DFT results

Si(100)-(2×1):F with one F per dimer Si atom, one impact of a neutral 5 eV F atom, perpendicular incidence, target point 0.1 Å from the highest Si, line 0.59 Å from F lying 1.5 Å above the top and 0.10 Å from Si lying at the top, substrate at 0 K, depth zero at the host's highest atom and negative above it; r2SCAN molecular dynamics (remark: one trajectory, not a mean); depth of the incident particle at 459.1 fs -1.63 Å